Computed values

Fr2TlAlF6 in Fm-3m, No. 225 was studied in HSE06 hybrid DFT, where its computed smallest direct gap equals 6.90 eV.